Computed values

Within LDA on r²SCAN+rVV10 geometries, an M-phase (P21/c) ZrO$_{2}$ (100) film with 6 layers of metal ions and vacuum on both sides (with 2 × (O replaced by NH) on each face per 28 Å² cell) (remark: not checked against measurements; sensitive to the arrangement of H) is found to have a magnitude of the vacuum-level step across the film of 0.00 eV.
a substrate-free HfO$_{2}$ film with a thickness of 6 cation layers, cut parallel to the (100) plane of the polar Pca21 crystal (polar axis c, with 3 H2O taken up on each face per 25 Å² cell) was studied in r²SCAN on r²SCAN+rVV10 geometries (remark: not checked against measurements; some molecules are loosely bound and turn easily; sensitive to the arrangement of H), where its magnitude of the vacuum-level step across the film equals 0.04 eV.
Within r²SCAN on r²SCAN+rVV10 geometries, a substrate-free Hf$_{0.5}$Zr$_{0.5}$O$_{2}$ film with a thickness of 8 cation layers, cut parallel to the (110) plane of the polar Pca21 crystal (polar axis c, Hf and Zr in alternate planes, with 3 HCl taken up on each face per 37 Å² cell) (remark: not checked against measurements; sensitive to the arrangement of H) is found to have a magnitude of the vacuum-level step across the film of 0.01 eV.